Computed values

Ag substituting for Si at the (110) twin boundary in MnP-type NiSi, 1.47 solute atoms per nm² / PBEsol (remark: not checked against measurements) / energy of segregation from the same kind of site in bulk NiSi to the most stable site (negative if bound) -0.52 eV